When Al2Fe3B2(101) in Cmmm is calculated with r²SCAN, the work function Φ is 4.8 eV.

We ran r²SCAN on ilmenite-type VCuO3(10-17) in R-3 and found that its surface energy σ is 0.6 J m-2.

When SeO2 (selenium dioxide) in P42/mbc is calculated with r²SCAN, the shear modulus is 13 GPa and the modulus of elasticity in tension is 33 GPa.

In experiments on KNa3Al4Si4O16 (nepheline, P63), the density is 2.679 g/cm³ (from cell volume). When KNa3Al4Si4O16 in P21 is calculated with r2SCAN+rVV10, the D_calc is 2.73 g cm⁻³, the formation energy with respect to competing phases is -7 meV/atom and the E_coh is 6.03 eV per atom.

We ran r²SCAN on Nb3SeS3 in P63/m and found that its E_form is -1.2 eV per atom.

When NaBO2 (sodium metaborate) in R-3c is calculated with diffusion Monte Carlo on cohesion (with LDA's fixed nodes, against r2SCAN), the diffusion Monte Carlo correction to the cohesive energy is -0.02 eV per atom.

When Ga2Mn5Si in I4/mmm is calculated with r²SCAN, the shear modulus is 85 GPa and the modulus of elasticity in tension is 209 GPa.

When rutile-type iridium oxide is calculated with r²SCAN, the net magnetic moment μ is 0.0 μB/atom.